First-principles data

vapor-phase ligand metathesis of MoH3Cl with AlH3 giving MoH4 and AlH2Cl / collision-limit rate theory on ωB97M-V//ωB97X-D3(BJ) (remark: not checked against measurements; no saddle was found, and the real rate may be far lower; the pair may be trapped as a complex) / log10 of an upper bound on the rate constant in cm³ molecule⁻¹ s⁻¹ (100 °C, high-pressure limit): -9.4 / log10 of an upper bound on the rate constant in cm³ molecule⁻¹ s⁻¹ (200 °C, high-pressure limit): -9.4 / log10 of an upper bound on the rate constant in cm³ molecule⁻¹ s⁻¹ (300 °C, high-pressure limit): -9.4 / log10 of an upper bound on the rate constant in cm³ molecule⁻¹ s⁻¹ (400 °C, high-pressure limit): -9.4
the reaction chd* → cyclo[CH2CHCHCHCHCH]* + H* on Ir(111) precovered with 1.9 (MeCp) per nm², 1.61 nm² cell, chd: 1,3-cyclohexadiene / RPBE//rev-vdW-DF2 / activation barrier from the adsorbed reactant: 0.81 eV
F adatom defect in free-standing monolayer WTe2 (2H phase) / DFT-HSE06 (remark: such sites, shapes and spins missed their lab check) / height of the F atom above the sheet's outer atomic plane (charge 0): 1.64 Å / Bader charge of the F atom (charge 0): -0.75 e / net spin moment (charge -1): 0.0 μB / distance from the F atom to its nearest neighbour, Te (charge -1): 2.59 Å / height of the F atom above the sheet's outer atomic plane (charge -1): 1.62 Å / Bader charge of the F atom (charge -1): -0.83 e
ZrCp(NMe2)3 adsorbed on Si0.5Ge0.5(100), with OH on each dimer's Si and H on its Ge, on alternate sides of the row, 0.82 intact molecules per nm² / RPBE-D3//r2SCAN+rVV10 (remark: not checked against measurements; one random arrangement of the alloy; at best metastable, as a reacted form is lower in r2SCAN+rVV10) / adsorption energy (negative if bound): -0.73 eV
aqueous cleavage of the Ga-O bond of Ga(OH)2(H2O)-OZn(OH)(H2O)2 (a cluster model of an oxide of In, Ga, Zn or Sn, such as IGZO or ITO) by H2O2 (keeping its O-O bond), 3 additional explicit waters, etchant concentration 1 mol/L, via initial coordination of the entering group to the metal / LC-ωPBE-D3(BJ)/SMD//B3LYP-D4 (remark: this method missed its lab check; the metal has fewer neighbors than in many solids, so may react far more easily than its film; the metal may hold too few waters; ωB97M-V's barriers on metals are below measured ones; forms with a further bridge, which can be much lower, were left out) / log10 of the Eyring rate per bond in s⁻¹ (25 °C, 1 mol/L of etchant): 4.7
HfN (space group Fm-3m), freestanding 1.35-nm-thick (100)-oriented thin film, 6-monolayer film, J ∥ [011], 300 K / RPBE on rescaled r2SCAN geometries (remark: not checked against measurements) / ballistic conductance per width (Fermi level shifted by -0.2 eV): 15.9 G₀/nm / ballistic conductance per width (Fermi level shifted by -0.1 eV): 15.7 G₀/nm / ballistic conductance per width (Fermi level shifted by +0.1 eV): 16.0 G₀/nm / ballistic conductance per width (Fermi level shifted by +0.2 eV): 16.4 G₀/nm
bare m-HfO2(-111) surface, one impact of a neutral 25 eV N atom, incidence along the surface normal, impact parameter 0.80 Å with respect to O at 1.2 Å depth and 1.59 Å with respect to Hf at 1.2 Å depth, surface temperature 0 K, depth counted downward from the top host atom / r2SCAN molecular dynamics (remark: the total energy wasn't well conserved; one trajectory, not a mean) / kinetic energy of the projectile (at 0.5 fs): 25.04 eV / kinetic energy of the projectile (at 3.9 fs): 25.07 eV / kinetic energy of the projectile (at 7.3 fs): 25.05 eV / kinetic energy of the projectile (at 10.7 fs): 24.50 eV / kinetic energy of the projectile (at 14.1 fs): 24.16 eV / kinetic energy of the projectile (at 18.1 fs): 15.62 eV
Ru(EtCp)2 adsorbed on bare TiN(111), ending in Ti, 0.68 intact molecules per nm² / rev-vdW-DF2 (remark: the same calculation in r2SCAN+rVV10 missed its lab check; partly dissociated, with a bond stretched by over 18%; at best metastable, as a reacted form is lower in r2SCAN+rVV10) / adsorption energy (negative if bound): -6.04 eV
indium gallium oxide (amorphous, 2 In per 1 Ga), Ga atom (bonded to 4 O; 3.18 Å from the defect) at interstitial H (charge -1; as H on metal; nearest metals In at 1.9 Å, In at 2.0 Å, In at 2.3 Å, Ga at 3.2 Å and In at 3.3 Å) / HSE06 on r2SCAN geometries (remark: such values missed their lab check; a learned potential made the glass; usually not the lowest form at this charge) / quadrupole coupling C_Q of ⁷¹Ga: 13.2 MHz
gaseous Al(dmae), name: (2-dimethylaminoethoxo)aluminium / binary-encounter-Bethe (BEB) theory on G0W0 levels//ωB97X-D3(BJ) (remark: this method missed its lab check) / peak total electron-impact ionization cross section: 19.0 Å²
zircon-type HfSiO4, substitutional antimony impurity at the hafnium site, spin-polarized, total moment 1 μB at charge state 0 and 0 μB at charge state -1 / DD-r2SCAN (remark: one charge is never the lowest (negative U)) / mass-weighted displacement ΔQ between the charge states (0/-1): 1.81 amu^½ Å / largest displacement of an atom between the charge states (0/-1): 0.11 Å
HF + Al(OH)2(AsH2)(H2O) → AsH3 + AlF(OH)2(H2O) (in water), undissociated solutes at 1 mol L⁻¹ in pure water, no explicit solvent molecules / DLPNO-CCSD(T)/CBS//B3LYP-D4 plus ωB97M-V/SMD solvation (remark: checked against only a few measurements; the continuum hydrates HF too weakly) / Gibbs energy of reaction at 25 °C: -141.9 kJ/mol
β-Si3N4(10-10) with 4.5 NH2 and 4.5 NH per nm², band of the N-H stretch of hydrogen-bonded NH2 bonded to Hf and Si (one mode per cell) at the reacting site after the step N-H* + HfCl4 → N-HfCl3* + HCl, 1.3 nm² cell / r2SCAN+rVV10 (remark: not checked against measurements; the product may have lower forms) / infrared intensity (per cell, field normal to the surface): 0.2 km/mol
HfZrO4 (space group Pc), substitutional magnesium impurity at the hafnium site paired with hydrogen in an interstitial position, total magnetization (μB): 1 for q = 0, 0 for q = -1, metastable minimum for q = -1 / DD-r2SCAN (remark: one charge is never the lowest (negative U); the host also self-traps holes; from an extrapolated curve; such barriers missed their lab check, and real ones can be far lower) / classical capture barrier from the configuration-coordinate curves (hole capture at charge -1): 0.00 eV / Marcus capture barrier (hole capture at charge -1): 0.00 eV
B substituting for Si near the interface between HfO2 and Si(001), interface 1 (upper Si(001) against HfO2) + 0.0 Å into a-HfO2 / TASK (remark: one site in one model; a metastable level in HSE06; includes a wider rearrangement of the stack; the same calculation in HSE06 missed its lab check) / transition level above valence band of Si (+1/0): 0.51 eV
a 6-atom Sb cluster on α-cristobalite SiO2(101) with 2.4 OSiMe3 and 2.4 OH per nm², lowest form found, unreacted with the surface / r2SCAN+rVV10 (remark: this method missed its lab check; an atom lies within the surface; may include a change of the surface itself; includes the cost of raising sunken adatoms to the surface) / binding energy per atom against isolated adatoms (positive if bound): 2.08 eV / energy to detach one atom as an isolated adatom: 2.46 eV
Ga2O3 with an amorphous structure, O atom (bonded to 3 Ga; 3.12 Å from the defect) at interstitial H (charge -1; as H on metal; nearest metals Ga at 1.5 Å, Ga at 2.5 Å, Ga at 2.8 Å, Ga at 3.0 Å and Ga at 3.2 Å) / LAK on r2SCAN geometries (remark: such values missed their lab check; a learned potential made the glass; usually not the lowest form at this charge; includes a lasting rearrangement of the glass) / quadrupole coupling C_Q of ¹⁷O: 4.57 MHz
indium zinc oxide (amorphous, 1 In per 3 Zn), O atom (neighbours Zn at 1.86 Å (which has 3 O), Zn at 1.95 Å (4 O), Zn at 2.02 Å (4 O), Zn at 2.12 Å (5 O); 2.69 Å from the defect) at an O vacancy (charge +2; the missing O was bonded to 1 In and 3 Zn; nearest metals Zn at 2.2 Å, Zn at 2.4 Å, Zn at 2.4 Å, In at 2.6 Å and Zn at 3.1 Å), spectrum broadened by 1 eV, photon energies calibrated using the experimental ZnO peak / LAK with a full core hole on r2SCAN geometries (remark: such values missed their lab check; a learned potential made the glass) / onset of the O K-edge absorption (where the cross-section reaches 0.25 Mb): 531.21 eV / centroid of the O K-edge absorption (over 528 to 548 eV): 539.08 eV / peak energy of the O K-edge absorption (1st of 5 peaks): 534.2 eV / peak energy of the O K-edge absorption (2nd of 5 peaks): 537.8 eV / peak energy of the O K-edge absorption (3rd of 5 peaks): 540.7 eV / peak energy of the O K-edge absorption (4th of 5 peaks): 543.3 eV
reaction Rh(MeCp)(chd)* → Rh(MeCp)* + chd* on Rh(111) precovered with 5.7 NH per nm², 1.57 nm² cell, chd: 1,3-cyclohexadiene / harmonic transition-state theory on RPBE//rev-vdW-DF2 (remark: DFT didn't follow the whole path; may be too fast, as any rise to the separated fragments isn't counted; the reactant is unbound in this method, so this means little) / log10 of the forward rate constant in s⁻¹ (200 °C): -3.0 / log10 of the forward rate constant in s⁻¹ (300 °C): -0.1 / log10 of the forward rate constant in s⁻¹ (400 °C): 1.9
IrO2 (space group P42/mnm), substitutional iron impurity at the oxygen site, Δμ_i ≤ 0 and vacancy E_f ≥ 0 as the only bounds on the rich limits, no limits from other compounds / DFT-r2SCAN (remark: not checked against measurements) / solution energy (Ir-rich, Fe from bulk Fe): 2.82 eV / solution energy (O-rich, Fe from bulk Fe): 4.25 eV
the reaction AlH2(hfac)* → AlH2* + hfac* on Cu(111), hfac: hexafluoroacetylacetonate / harmonic transition-state theory on r2SCAN+rVV10//rev-vdW-DF2 (remark: the same calculation in rev-vdW-DF2 missed its lab check on barriers; a bond is so stretched that an adsorbate may be little more than its pieces; DFT didn't follow the whole path) / log10 of the forward rate constant in s⁻¹ (200 °C): -4.6 / log10 of the forward rate constant in s⁻¹ (300 °C): -1.4 / log10 of the forward rate constant in s⁻¹ (400 °C): 0.9
CH3CH2OH* → CH3CHOH* + H* on EtCp-precovered Mo(110) (2.3 EtCp/nm²), surface cell area 1.75 nm² / harmonic transition-state theory on r2SCAN+rVV10//rev-vdW-DF2 (remark: the same calculation in rev-vdW-DF2 missed its lab check on clean surfaces' barriers) / log10 of the forward rate constant in s⁻¹ (200 °C): 4.3 / log10 of the forward rate constant in s⁻¹ (300 °C): 5.5 / log10 of the forward rate constant in s⁻¹ (400 °C): 6.4 / log10 of the backward rate constant in s⁻¹ (300 °C, per site at unit coverages): -0.3 / log10 of the reaction probability per collision from the gas (300 °C, if the layer doesn't block it): -5.9
amorphous In-Ga-Zn oxide (In:Ga:Zn = 1:3:6), O atom (bonded to 1 In, 1 Ga and 2 Zn at 1.85 to 2.28 Å), defect-free, quenched sample 5 / DFT-r2SCAN (remark: such values missed their lab check; a learned potential made the glass; the sign means little, as η is near 1) / quadrupole coupling C_Q of ¹⁷O: -2.96 MHz / field-gradient asymmetry η: 0.98
WC (space group P-6m2), phosphorus in an interstitial position, alternative low-energy site, P coordinated by 3 C, 1.68 Å from the nearest ideal C position / DFT-r2SCAN (remark: not checked against measurements; the small cell strains the interstitial, raising its energy) / relative energy (above r2SCAN's most stable site, which has P next to 6 W and 9 C, host C displaced off the lattice sites; without zero-point energy): 0.22 eV
W substituting for Ni at the coincidence interface of NiAl(110) with N-terminated wurtzite AlN(000-1), solute coverage 1 atom per 0.93 nm², 8:11 coincidence cell, 12.4° rotation, AlN strained 3.7% and -2.7% / DFT-PBEsol (remark: not checked against measurements; an idealized interface, with no sites tried inside the AlN) / segregation energy from a substitutional site in bulk NiAl (negative if bound) (most stable site): -1.06 eV
pyridine adsorbed on Ge(111), with one Cl on each top Ge atom, coverage 0.80 per nm², intact / r2SCAN+rVV10 / shortest nonbonded distance from adsorbate N to surface Cl: 3.14 Å
bilayer of MoSiGeN4 (N-Si-N-Mo-N-Ge-N from the bottom) in AbBcBbA CbBaBbC stacking, stacking written from the bottom layer up, anion sites capitalized / r2SCAN+rVV10 (remark: not checked against measurements) / valence band maximum relative to the vacuum above (at Γ): -5.813 eV / share of the valence band maximum on layer 1 from the bottom: 2 % / share of the valence band maximum on layer 2 from the bottom: 98 % / conduction band minimum relative to the vacuum above (at K): -4.842 eV / share of the conduction band minimum on layer 1 from the bottom: 100 % / share of the conduction band minimum on layer 2 from the bottom: 0.00 %
amorphous-phase InGaZnO4, reaction In-O + HF → In-F + H-O of one molecule with one In-O bond, one 2.15 Å bond taken as typical, In (attacked, 5 O neighbours) and O (leaving, 1 Ga, 1 Zn and 2 In neighbours at 105°, 106° and 120° to the bond) / r2SCAN+rVV10 (remark: a learned potential made the glass) / theoretical gap of the cell at Γ (before the molecule comes): 1.32 eV
4H-SiC, substitutional beryllium impurity at the silicon site paired with a substitutional phosphorus impurity at the silicon site, 4H polytype, charge 0, spin 1/2, on the hexagonal site of Si and the quasi-cubic site of Si, about C1 symmetry, nucleus: P with 4 C at 1.78 to 1.84 Å, part of the defect, 4.51 Å from the atom with the most spin / r2SCAN on HSE06 geometries (remark: the isotropic part lacks core polarization) / isotropic ³¹P hyperfine coupling a: -0.19 MHz / axial ³¹P hyperfine coupling b (A∥ = a + 2b): 1.06 MHz
reconstructed variant of F-bearing amorphous Al2O3, one impact of a neutral 15 eV Ar atom, 0° incidence, aimed 0.1 Å from the midpoint of the widest opening between the uppermost atoms, line of flight 0.39 Å from an Al atom lying 1.4 Å beneath the top and 1.55 Å from an O atom lying 0.9 Å beneath the top, T_slab = 0 K, at the force maximum on the projectile / RPBE on r2SCAN geometries (remark: not checked against measurements; one trajectory, not a mean; a learned potential made the glass) / potential energy (relative to the slab at rest and the projectile far away): 9.94 eV
gaseous RuCl(NH2), name: amidochlororuthenium / G0W0@ωB97X-D3(BJ)//ωB97X-D3(BJ) (remark: not checked against measurements) / binding energy of occupied level 7 (counted from the highest, with levels of like energy grouped): 11.1 eV / binding energy of occupied level 8 (counted from the highest, with levels of like energy grouped): 11.2 eV / binding energy of occupied level 9 (counted from the highest, with levels of like energy grouped): 11.6 eV / binding energy of occupied level 10 (counted from the highest, with levels of like energy grouped): 12.0 eV / binding energy of occupied level 11 (counted from the highest, with levels of like energy grouped): 12.0 eV / binding energy of occupied level 12 (counted from the highest, with levels of like energy grouped): 12.6 eV
amorphous phase of In-Ga-Zn-O with 3:2:1 cation stoichiometry, O atom (bonded to 2 In, 1 Ga and 1 Zn; 2.75 Å from the defect) at an O vacancy holding one H (charge -1; as H on metal; the missing O was bonded to 2 In, 1 Ga and 1 Zn; nearest metals Ga at 1.6 Å, In at 2.1 Å, In at 2.2 Å, Zn at 2.9 Å and Zn at 3.0 Å) / DFT-r2SCAN (remark: not checked against measurements; a learned potential made the glass; it may ionize in a larger cell; metals trap two of the electrons, and in HSE06 such forms are almost never as stable as charge +1; without the cell's charged background, about 0.2 eV higher per unit of positive charge; with the core hole its sign may differ) / initial-state O 1s binding-energy shift (relative to its element's mean in the defect-free film): 0.06 eV / initial-state O 1s binding-energy shift (relative to the same atom without the defect): 0.03 eV